Simulation summary

Task: estimate the derived from DFT (r2SCAN) result for Rb6As2TeSe3S4 (P21/m).
Answer: band gap of the r2SCAN starting point for G0W0 1.92 eV

Task: estimate the derived from DFT (r2SCAN) result for V3SrK3O3H9F23 (P3, trigonal) (start: r²SCAN).
Answer: band gap of the r2SCAN starting point for G0W0 3.53 eV

Task: estimate the derived from DFT (r2SCAN) result for K8SrCaW4ReO24As (P1, triclinic).
Answer: band gap of the r2SCAN starting point for G0W0 2.83 eV

Q: What does derived from DFT (r2SCAN) give for VAl2Cd4Li5S12 (P2, monoclinic)?
A: The band gap of the r2SCAN starting point for G0W0 is 0.99 eV.